According to HSE06, the (010) surface of Ga2Al3P4As (Imm2) (3.9 Å film) has a calculated electronic band gap of 2.79 eV. According to optPBE-vdW, Ru2YBP (Cmcm) has a formation energy of -0.72 eV atom⁻¹. According to LAK, ordered In0.5Al0.5P0.5Sb0.5 (P3m1) has a DOS within ~0.4 eV of E_F of 0.046 states/eV per atom. According to HSE06, a neutral B interstitial in La8SnSb3Te4 (R-3m) (32-atom cell) has a DOS within ~0.4 eV of E_F of 0.309 states/eV per atom.